DFT results

Calculations on a Ti atom (in I3Ti; bonded to 3 I, and to O and 2 Ir of the surface) of reacted TiI4 (split into I3Ti (on Ir and O) and I (on Ir)) on Ir(111) with one fcc-bound O atom per four top-layer Ir atoms (2×2 periodicity) (θ = 0.98 nm⁻²) with RPBE ΔSCF on r²SCAN+rVV10 geometries (remark: its lab check passed, but had no case like this; its calibration, in a metal, may not carry over; other products may be lower; less sure for a transition metal in a compound) yield a binding energy of the Ti 2p3/2 photoemission line (zero at the Fermi level, calibrated using one measured line) of 455.00 eV.

Calculations on a Ti atom (bonded to 3 O at 1.82 to 2.17 Å and 2 N at 2.09 to 2.21 Å; bonded to the added O; 1.0 Å outside the electrode's outer plane) at interstitial O (1.8 Å into the amorphous Ta2O5 from the electrode's outer plane) in a stack of amorphous Ta2O5 sandwiched between TiN(001) electrodes with 5.2 additional O atoms/nm² with r²SCAN ΔSCF (remark: atoms' shifts narrowly missed their lab check; one small model of the interface; includes a wider rearrangement of the stack) yield a Ti 2p3/2 CEBE (zero at EF, scale calibrated to one measured line) of 456.49 eV and an EB(Ti 2p) − mean EB(Ti 2p, defect-free electrode interior) of 1.44 eV.

Calculations on a surface Ti atom (bonded to 6 Si, and to O, Cl and Mo of the adsorbate; 0.1 Å above the adsorbate-free surface's top heavy atom) beside reacted MoOCl4 (split into Cl2Mo (on Si and Ti), O (on Si and Ti) and 2 × Cl (on Ti)) on pristine C54 TiSi2(001) (θ = 0.64 nm⁻²) with r²SCAN ΔSCF on r²SCAN+rVV10 geometries (remark: its lab check passed, but had no case like this; the thin slab distorts; the surface is metastable, as it has a lower form; its calibration, in a metal, may not carry over; other products may be lower) yield a binding energy of the Ti 2p3/2 photoemission line (zero at the Fermi level, calibrated using one measured line) of 454.12 eV.

Calculations on a surface Ti atom (bonded to 5 O, and to O of the adsorbate; 0.8 Å below the adsorbate-free surface's top heavy atom) beside intact adsorbed O3 on clean anatase TiO2(101) surface (θ = 0.86 nm⁻²) with r²SCAN ΔSCF on r²SCAN+rVV10 geometries (remark: its calibration, in a metal, may not carry over; less sure for a transition metal in a compound) yield a binding energy Eb of the titanium 2p3/2 level with respect to the vacuum level of the surface without adsorbates (calibrated to one measured line) of 463.36 eV.